Calculated properties

Crystal, Symmetry, Functional, Result, lab value
SrGdCuSe2S, "Cmcm, orthorhombic", r2SCAN shifted to the HSE06 gap, a-axis refractive index at 589 nm 2.79; refractive index nb at 589 nm 2.70; nc(589 nm) 2.75, -
Cs4Ga2S5, "P-1, triclinic", r2SCAN+rVV10 shifted to the HSE06 gap, 589 nm refractive index along an indicatrix axis inclined at 38° to b 2.00; real part of the refractive index at 589 nm with the electric field 28° off the a axis 2.04; principal index of refraction at λ = 589 nm with vibration direction 37° from c 2.11, -
Na3Al(SO4)3, "R-3, rhombohedral", r2SCAN shifted to the HSE06 gap, n⊥c (λ = 589 nm) 1.56; nc(589 nm) 1.55, -
C14H12N2NiO2, P21/c, r2SCAN+rVV10 shifted to the HSE06 gap, principal index of refraction at λ = 589 nm with vibration direction 24° from c 1.65; refractive index nb at 589 nm 1.98; real part of the refractive index at 589 nm with the electric field 28° off the a axis 2.39, -
C12H9ClN2O4, "P-1, triclinic", r2SCAN+rVV10 shifted to the HSE06 gap, 589 nm refractive index along an indicatrix axis inclined at 35° to b 1.58; principal index of refraction at λ = 589 nm with vibration direction 31° from c 2.17; real part of the refractive index at 589 nm with the electric field 31° off the a axis 2.76, -
CaAu2SnSe4, I222, r2SCAN+rVV10 shifted to the HSE06 gap, a-axis refractive index at 589 nm 3.17; refractive index nb at 589 nm 2.83; nc(589 nm) 3.08, -
SrSe3, "P-421m, tetragonal", r2SCAN+rVV10 shifted to the HSE06 gap, n⊥c (λ = 589 nm) 3.34; nc(589 nm) 3.16, -
MgHg2F6, "P42/mnm, tetragonal", r2SCAN shifted to the HSE06 gap, n⊥c (λ = 589 nm) 1.62; nc(589 nm) 1.65, -
VO2 (vanadium(IV) oxide), "P-1, triclinic", r2SCAN+U shifted to the HSE06 gap, 589 nm refractive index along an indicatrix axis inclined at 48° to b 2.50; real part of the refractive index at 589 nm with the electric field 21° off the a axis 2.59; 589 nm refractive index along an indicatrix axis inclined at 61° to b 3.10, -
NaTaBr6, R-3, r2SCAN+rVV10 shifted to the HSE06 gap, n⊥c (λ = 589 nm) 2.37; nc(589 nm) 2.41, -
Cs2TeOF4, "Cmcm, orthorhombic", r2SCAN shifted to the HSE06 gap, a-axis refractive index at 589 nm 1.63; refractive index nb at 589 nm 1.61; nc(589 nm) 1.62, -
Y2ZnO4, "C2/m, monoclinic", r2SCAN shifted to the HSE06 gap, "refractive index (589 nm, nearly ⊥ bc plane) 1.90; refractive index nb at 589 nm 1.92; principal index of refraction at λ = 589 nm with vibration direction 8° from c 1.94", -
CaN2I2, "C2/m, monoclinic", r2SCAN shifted to the HSE06 gap+SOC, "principal index of refraction at λ = 589 nm with vibration direction 6° from c 1.76; refractive index nb at 589 nm 1.80; refractive index (589 nm, nearly ⊥ bc plane) 1.85", -
HgAuF5, "P-1, triclinic", r2SCAN+rVV10 shifted to the HSE06 gap, principal index of refraction at λ = 589 nm with vibration direction 55° from c 1.71; principal index of refraction at λ = 589 nm with vibration direction 39° from c 1.89; real part of the refractive index at 589 nm with the electric field 31° off the a axis 2.04, -
Ag2BeGeO4, "I-4, tetragonal", r2SCAN shifted to the HSE06 gap, n⊥c (λ = 589 nm) 2.06; nc(589 nm) 2.04, -
TlIBr2, "R-3m, rhombohedral", r2SCAN+rVV10 shifted to the HSE06 gap, n⊥c (λ = 589 nm) 1.91; nc(589 nm) 2.90, -
C11H16N2O2SiW, "P-1, triclinic", r2SCAN+rVV10 shifted to the HSE06 gap, principal index of refraction at λ = 589 nm with vibration direction 42° from c 1.86; 589 nm refractive index along an indicatrix axis inclined at 10° to b 1.91; real part of the refractive index at 589 nm with the electric field 41° off the a axis 2.27, -
LiBaMnO3, "Cmcm, orthorhombic", r2SCAN+U shifted to the HSE06 gap, a-axis refractive index at 589 nm 2.04; refractive index nb at 589 nm 1.92; nc(589 nm) 2.12, -
C28H28O2P2, "P-1, triclinic", r2SCAN+rVV10 shifted to the HSE06 gap, principal index of refraction at λ = 589 nm with vibration direction 44° from c 1.73; 589 nm refractive index along an indicatrix axis inclined at 36° to b 1.80; real part of the refractive index at 589 nm with the electric field 47° off the a axis 1.93, -
C10H13O11Pr, "P-1, triclinic", r2SCAN+rVV10 shifted to the HSE06 gap, 589 nm refractive index along an indicatrix axis inclined at 48° to b 1.57; real part of the refractive index at 589 nm with the electric field 29° off the a axis 1.81; principal index of refraction at λ = 589 nm with vibration direction 35° from c 1.86, -
Bi2Te3 (dibismuth tritelluride), "Pnma, orthorhombic", r2SCAN shifted to the HSE06 gap+SOC, a-axis refractive index at 589 nm 4.32; refractive index nb at 589 nm 4.30; nc(589 nm) 4.73, "Bi2Te3 (R-3m): refractive index = 9.2; Bi2Te3 (phase not stated): refractive index = 9.2 (single crystal, in the basal plane, over 8-14 um wavelength)"
KBiHgS3, "P21/m, monoclinic", r2SCAN+rVV10 shifted to the HSE06 gap, principal index of refraction at λ = 589 nm with vibration direction 26° from c 2.64; real part of the refractive index at 589 nm with the electric field 36° off the a axis 2.78; refractive index nb at 589 nm 3.06, -
Rb2DyYTe4, "P2/m, monoclinic", r2SCAN+rVV10 shifted to the HSE06 gap, refractive index along c* at a wavelength of 589 nm 2.57; a-axis refractive index at 589 nm 2.84; refractive index nb at 589 nm 2.84, -
CsPSeS2, Immm, r2SCAN+rVV10 shifted to the HSE06 gap, a-axis refractive index at 589 nm 2.28; refractive index nb at 589 nm 2.15; nc(589 nm) 2.35, -